Task: estimate the DFT (PBEsol) result for a two-dimensional crystal of MgFeClBr₃ (+4% uniaxial strain in its plane, at right angles to a shortest lattice vector, other dimensions held).
Answer: work function φ 5.26 eV

Q: What does DFT (PBEsol) give for a two-dimensional crystal of molybdenum rhenium selenide (MoReSe₄) (+1.6% uniaxial strain in its plane, at right angles to a shortest lattice vector, other dimensions held)?
A: The work function φ is 4.43 eV.